First-principles data

reactant complex (RC) for the ligand-exchange reaction GaH2(C2H5) + BH3 → GaH3 + BH2CH2CH3 in the gas phase, spin multiplicity 1 by ωB97X-D3(BJ) => scissile Ga–C bond distance 1.96 Å, gallium-carbon bond order from Mayer analysis for the bond that the reaction breaks 1.04, scissile B–H bond distance 1.29 Å, boron-hydrogen bond order from Mayer analysis for the bond that the reaction breaks 0.53, Ga-H internuclear distance for the bond formed in going from reactants to products 1.79 Å, Mayer bond order of the Ga–H bond formed in the reaction 0.41
transition state for the protolysis reaction Ga(CH3)3 + (CH3)2NNH2 → Ga(CH3N(CH3)NH)(CH3)2 + CH4 in the gas phase, singlet PES by ωB97X-D3(BJ) => breaking Ga–C bond length 2.25 Å, Mayer bond order for the Ga-C bond being cleaved 0.52, breaking H–N bond length 1.33 Å, Mayer bond order for the H-N bond being cleaved 0.37, r_Ga–N (forming bond) 2.01 Å, forming-bond Ga-N Mayer BO 0.60